beta-Si3N4 (P63/m), vacancy of Si, charge 0, spin 1, about Cs symmetry, nucleus: N with 3 Si at 1.74 Å, 2.79 Å from the atom with the most spin, mean of 2 alike
functional: DD-PBE0 on HSE06 geometries
isotropic ¹⁴N hyperfine coupling a: 2.12 MHz
axial ¹⁴N hyperfine coupling b (A∥ = a + 2b): 0.86 MHz
quadrupole coupling eQVzz/h of ¹⁴N: -2.29 MHz
net spin on the atom (in its Voronoi cell): 0.028 electrons

wurtzite GaN (P63mc, no. 186), boron–boron defect pair (BGa–BGa), charge +1, spin 1/2, about C1 symmetry, nucleus: N with 1 B at 1.60 Å and 2 Ga at 2.00 to 2.01 Å, with the most spin
functional: HSE
isotropic ¹⁴N hyperfine coupling a: 33.6 MHz
axial ¹⁴N hyperfine coupling b (A∥ = a + 2b): 38.6 MHz
quadrupole coupling eQVzz/h of ¹⁴N: 4.01 MHz
field-gradient asymmetry η: 0.31
net spin on the atom (in its Voronoi cell): 0.831 electrons
net s spin on the atom (in its PAW sphere): 0.022 electrons